Computed values

At the HSE06 level, Fe9F31 in P1 shows a calculated energy gap of 5.15 eV.